Computed values

* Cu(111)/Ru(10-10) interface (fcc/hcp), listed from the bottom up, matched at 10:5 surface cells, strained by up to 1.8%, each crystal's close-packed rows turned from the last one's by 19°: LAK + Landauer transport (remark: the same calculation in r2SCAN missed its lab check; an idealized interface) RA product 1.03 fΩ m², average reflection probability R for electrons incident from the lower Cu side 50.7 %, electron reflection coefficient R (mean), top Ru side incidence 61.9 %, G/A (Landauer) 0.5481 ×10¹⁵ S/m²
* one Cr adatom on unsupported graphene with a hexagonal hexavacancy, one whole carbon ring taken out: RPBE on r2SCAN+rVV10 geometries (remark: the same calculation in r2SCAN+rVV10 missed its lab check) E_b at the lowest-energy site, relative to the free atom (positive = bound) 6.23 eV, energy of the lowest-energy site referenced to the adatom on the pristine sheet -6.27 eV
* zinc-blende GaAs (space group F-43m), magnesium replacing gallium, charge -1, no free-carrier scattering, 1e20 defects/cm³: r2SCAN + T-matrix and Boltzmann transport (remark: this method missed its lab check on dopants that give free carriers; the defect's scattering is probably a little low) suppression of the phonon thermal conductivity at room temperature 26 %, added lattice thermal resistivity Δ(1/κ_L) at room temperature 8.2 m K/kW
* gaseous TaCpCl4, name: tetrachloro(cyclopentadienyl)tantalum: ωB97M-V//ωB97X-D3(BJ) Ta-centred 5d character of the orbital holding the additional electron in the structurally relaxed anion 64 %, Cl-centred 3p character of the orbital holding the additional electron in the structurally relaxed anion 20 %, C-centred 2p character of the orbital holding the additional electron in the structurally relaxed anion 9 %, proportion of the added electron's orbital lying outside the occupied shells of the free atoms at the optimized anion geometry 6 %, root-mean-square orbital radius r_rms of the excess electron (relaxed anion) 1.8 angstrom